Calculated properties

Crystal, Symmetry, Method, Bulk modulus [GPa]
AgInPBr, P2/m, PET-OMAD-S (machine-learned potential), 61